Calculated properties

Zr3AlC2 MAX phase
functional: r2SCAN
minimum anti-site pair energy: 3.29 eV